Calculated properties

| compound | symmetry | case | method | remark | result |
|---|---|---|---|---|---|
| kotulskite (PdTe) | P63/mmc, No. 194 | - | WC | - | N(E) within ~0.4 eV of EF 0.504 states/eV per atom |
| MgInAlO4 | R3m | - | DFT (PBEsol) | - | minimum optical phonon frequency ω_min at the Γ point (imaginary modes negative) 117.4 cm⁻¹; mean electronic dielectric constant ε∞ 3.642; long-wavelength refractive index n∞ averaged over polarisation directions 1.908; birefringence (ne − no) -0.092 |
| MoSSe | P-6m2 | Cl substituting for Se, 1 in 8 | DFT-LDA | doubtful: it includes the strain energy of another functional's geometry | substitution energy E_sub 0.31 eV |
| GaAl3B2N6 | Cm, No. 8 | neutral Ga-on-B antisite defect (site 1 of 2), supercell size: 36 atoms, reference: pure elements | DFT (PBE) | doubtful: it includes the strain energy of another functional's geometry | defect formation enthalpy ΔHf 1.53 eV |
| Li2MgPb | P63/mmc, No. 194 | - | PBE+D3 | - | calculated energy separation between the highest filled and lowest empty states 0.000 eV |
| Ta2WMo2 | Cm, No. 8 | - | PET-OMat-S (machine-learned potential) | - | minimum optical phonon frequency ω_min at the Γ point (imaginary modes negative) 119.7 cm⁻¹ |
| pyrite-type RuO2 | - | (110) slab, 5.1-Å-thick slab | DFT (PBEsol) | - | mean NN distance 1.879 angstrom; film thickness t from the outermost nuclear positions 4.886 angstrom; minimum atomic pair distance r_min 1.847 angstrom |
| fcc Ni | - | neutral Ni interstitial, 27-atom supercell | DFT-LDA | - | N(E) within ~0.4 eV of EF 1.524 states/eV per atom; spin polarization ratio near the Fermi energy -50.41 %; maximum spin magnetic moment on a single atom 0.598 Bohr magnetons |
| AlB2-type HfB2 | P6/mmm | (11-20) surface, 4.7 Å film | vdW-DF | doubtful: it includes the strain energy of another functional's geometry | surface formation energy 3.30 J/m² |
| PbSn4Te5 | I4/mmm, No. 139 | neutral Sn vacancy (site 2 of 2), 30-atom supercell | DFT (PBEsol) | - | calculated energy separation between the highest filled and lowest empty states 0.000 eV |
| CdHgSe2 | P3m1, No. 156 | (11-20) slab, 6.6-Å-thick slab | DFT (PBE) | - | electron affinity (EA) 4.38 eV |
| K3NaTeSO8 | P3m1 | - | DFT (PBEsol) | - | highest Gamma-point phonon wavenumber of the calculated cell 1104 cm⁻¹ |
| TiNbCu2 | P4mm, No. 99 | - | r2SCAN meta-GGA | - | unit-cell parameter a 3.125 angstrom; length of lattice vector c 5.973 angstrom; calculated density 7.628 g/cc; mean NN distance 2.594 angstrom; minimum atomic pair distance r_min 2.534 angstrom |
| ZrSeTe | P3m1 | neutral Zr vacancy, 27-atom cell | DFT-LDA | - | N(E) within ~0.4 eV of EF 0.377 states/eV per atom |
| ScGaGeSiO7 | P1 | - | SevenNet-l3i5 (machine-learned potential) | - | atomic volume 11.7 A^3/atom |
| MoSe2 | - | substitutional P impurity at the Se site in a sheet, x_P = 7.14% | DFT (PBE) | doubtful | cell spin magnetic moment 1 Bohr magnetons; maximum spin magnetic moment on a single atom 0.450 Bohr magnetons |